First-principles data

ScSi (space group Cmcm), v_{Si} center; GGA-PBEsol (remark: the same calculation in r2SCAN missed its lab check on diffusion in compounds; a lower path may exist); Em (∥ a): 3.98 eV; diffusion activation energy Q along the a axis, defect formation plus migration, stoichiometric composition at 300 °C: 6.25 eV; migration barrier along b: 4.08 eV; activation energy for diffusion along b (formation + migration), stoichiometric crystal at 300 °C: 6.35 eV